Crystal, Case, Theory, Remark, Initial-state O 1s binding-energy shift (relative to its element's mean in the defect-free film) [eV], Initial-state O 1s binding-energy shift (relative to the same atom without the defect) [eV]
amorphous In-Zn mixed oxide with a molar In-to-Zn ratio of 2:1, "O atom (bonded to 3 In; to 3 In and 1 Zn without the defect; 3.40 Å from the defect) at interstitial H (charge +1; as a hydroxyl; nearest metals In at 2.6 Å, Zn at 2.6 Å, In at 2.7 Å, In at 2.7 Å and In at 3.0 Å)", r2SCAN, "not checked against measurements; a learned potential made the glass; includes a lasting rearrangement of the glass; without the cell's charged background, about 0.2 eV higher per unit of positive charge; with the core hole its sign may differ", -0.15, -0.32
InGaZnO4 in the amorphous state, "O atom (bonded to 2 In and 1 Zn; 2.80 Å from the defect) at an O vacancy holding one H (charge -1; as H on metal; the missing O was bonded to 1 In, 2 Ga and 1 Zn; nearest metals Ga at 1.5 Å, Zn at 1.7 Å, In at 2.4 Å, Ga at 2.5 Å and Ga at 2.9 Å)", r2SCAN, "not checked against measurements; a learned potential made the glass; it may ionize in a larger cell; metals trap two of the electrons, and in HSE06 such forms are almost never as stable as charge +1; without the cell's charged background, about 0.2 eV higher per unit of positive charge; with the core hole its sign may differ", -0.57, 0.06
amorphous phase of In-Ga-Zn-O with 1:4:1 cation stoichiometry, "O atom (bonded to 2 Ga and 1 Zn; 2.88 Å from the defect) at interstitial H (charge -1; as H on metal; nearest metals Ga at 1.6 Å, Zn at 2.4 Å, Ga at 2.8 Å, Zn at 2.9 Å and Ga at 3.0 Å)", r2SCAN, "not checked against measurements; a learned potential made the glass; usually not the lowest form at this charge; without the cell's charged background, about 0.2 eV higher per unit of positive charge; with the core hole its sign may differ", -0.21, 0.11
amorphous In-Ga oxide (In:Ga = 1:1), "O atom (bonded to 3 Ga; 3.21 Å from the defect) at an O vacancy holding two H (charge 0; as two H on metals; the missing O was bonded to 2 In and 1 Ga; nearest metals Ga at 1.7 Å, In at 2.2 Å, In at 2.2 Å, In at 3.6 Å and Ga at 3.7 Å)", r2SCAN, not checked against measurements; a learned potential made the glass; with the core hole its sign may differ, 0.91, 0.00
amorphous In-Ga mixed oxide with a molar In-to-Ga ratio of 1:5, "O atom (bonded to 3 Ga; 2.77 Å from the defect) (the higher in shift of 2 such) at an O vacancy with one H 2.9 Å away (charge -1; as H on metal; the missing O was bonded to 4 Ga; the metals nearest to the vacant site are Ga at 1.4 Å, Ga at 1.5 Å, Ga at 2.4 Å, Ga at 3.5 Å and Ga at 3.8 Å)", r2SCAN, "not checked against measurements; a learned potential made the glass; metals trap two of the electrons, and in HSE06 such forms are almost never as stable as charge +1; without the cell's charged background, about 0.2 eV higher per unit of positive charge; with the core hole its sign may differ", 0.56, -0.22
amorphous Ga-Zn mixed oxide with a molar Ga-to-Zn ratio of 1:2, "O atom (bonded to 1 Ga and 2 Zn; 2.96 Å from the defect) at an O vacancy holding one H (charge -1; as H on metal; the missing O was bonded to 1 Ga and 3 Zn; nearest metals Zn at 1.8 Å, Zn at 1.9 Å, Zn at 1.9 Å, Ga at 2.3 Å and Zn at 3.2 Å)", r2SCAN, "not checked against measurements; a learned potential made the glass; metals trap two of the electrons, and in HSE06 such forms are almost never as stable as charge +1; without the cell's charged background, about 0.2 eV higher per unit of positive charge; with the core hole its sign may differ", -0.54, -0.14
amorphous Ga-Zn oxide (Ga:Zn = 5:1), "O atom (bonded to 3 Ga; 3.24 Å from the defect) at an O vacancy (charge 0; the missing O was bonded to 3 Ga; nearest metals Ga at 1.5 Å, Ga at 1.6 Å, Ga at 2.1 Å, Ga at 3.6 Å and Ga at 3.7 Å)", r2SCAN, not checked against measurements; a learned potential made the glass; with the core hole its sign may differ, 0.59, -0.37
amorphous In-Zn mixed oxide with a molar In-to-Zn ratio of 1:5, "O atom (bonded to 2 In and 1 Zn; 3.64 Å from the defect) at interstitial H (charge +1; as a hydroxyl; nearest metals Zn at 2.3 Å, Zn at 2.4 Å, Zn at 2.8 Å, Zn at 2.8 Å and Zn at 2.8 Å)", r2SCAN, "not checked against measurements; a learned potential made the glass; without the cell's charged background, about 0.2 eV higher per unit of positive charge; with the core hole its sign may differ", -0.36, -0.08
amorphous phase of In-Ga-Zn-O with 2:1:3 cation stoichiometry, "O atom (bonded to 4 Zn; 3.35 Å from the defect) at an O vacancy holding one H (charge +1; as H on metal; the missing O was bonded to 3 In and 1 Zn; nearest metals In at 2.0 Å, In at 2.1 Å, Zn at 2.5 Å, In at 2.6 Å and Zn at 3.2 Å)", r2SCAN, "not checked against measurements; a learned potential made the glass; without the cell's charged background, about 0.2 eV higher per unit of positive charge; with the core hole its sign may differ", 0.01, 0.06
amorphous Ga-Zn mixed oxide with a molar Ga-to-Zn ratio of 2:1, "O atom (bonded to 2 Ga and 1 Zn; 2.32 Å from the defect) at an O vacancy with one H 2.3 Å away (charge -1; as H on metal; the missing O was bonded to 2 Ga and 1 Zn; the metals nearest to the vacant site are Zn at 1.2 Å, Ga at 1.7 Å, Ga at 2.5 Å, Ga at 3.0 Å and Ga at 3.1 Å)", r2SCAN, "not checked against measurements; a learned potential made the glass; metals trap two of the electrons; without the cell's charged background, about 0.2 eV higher per unit of positive charge; with the core hole its sign may differ", -0.22, -0.47